First-principles data

compound, symmetry, system, method, result
Y2Pt6P, C2/m, "S-on-P substitution (S_P), 16.7% S", PBEsol, density of states within about 0.4 eV of the Fermi level 0.395 states/eV per atom
D019 Ti3Sn, P63/mmc, "Pt-on-Sn substitution (Pt_Sn), 1 in 6", HSE06, density of states within about 0.4 eV of the Fermi level 0.705 states/eV per atom
Y3NiSn5, P31m, "neutral Sn vacancy (10-fold site), 27-atom cell", GAM, density of states within about 0.4 eV of the Fermi level 0.613 states/eV per atom
6H-BaFeO3, -, "Rh-on-Fe substitution (Rh_Fe) (site 1 of 2), 1 in 6", PBEsol, density of states within about 0.4 eV of the Fermi level 0.365 states/eV per atom; spin polarisation near the Fermi level -37.60 %; net spin moment of the cell 16.64 μB; largest spin moment on one atom 3.372 μB